| crystal | system | method | largest F-Ir-H angle [degrees] |
|---|---|---|---|
| gaseous IrHF3 | name: trifluorohydridoiridium | ωB97X-D3(BJ) | 96 |